Computed values

| compound | symmetry | system | functional | remark | result |
|---|---|---|---|---|---|
| low-density a-InGaZnO4 model with ρ = 5.24 g·cm⁻³ | - | O atom (bonded to 1 In, 1 Ga and 1 Zn; 2.77 Å from the defect) at an O vacancy holding one H (charge +1; as H on metal; the missing O was bonded to 2 Ga and 2 Zn; nearest metals Ga at 1.8 Å, Ga at 1.9 Å, Zn at 2.6 Å, Zn at 3.3 Å and Zn at 3.6 Å) | r²SCAN | not checked against measurements; a learned potential made the glass; without the cell's charged background, about 0.2 eV higher per unit of positive charge; with the core hole its sign may differ | initial-state O 1s binding energy relative to the average for oxygen in the defect-free film 0.29 eV; initial-state contribution to the O 1s binding energy shift, referenced to the same atom with no defect present 0.04 eV |
| AlSb | F-43m | interstitial P | r2SCAN+rVV10 | - | distance between P and its nearest neighbor Al in the +1 charge state 2.23 Å; distance between P and its nearest neighbor Al in the 0 charge state 2.32 Å; distance between P and its nearest neighbor Al in the -1 charge state 2.26 Å |